crystal; symmetry; functional; remark; magnetization M [μB/atom]
DyPdTl; P-62m, hexagonal; DFT-r2SCAN; 4f moments left out; 0.00
Ca₂ScPt₅B₂; P4/mbm, tetragonal; DFT-r2SCAN; -; 0.00
Rb₂Te₂S; Cc, monoclinic; DFT-r2SCAN; -; 0.00
La2Co; I4/mcm; DFT-r2SCAN; -; 0.00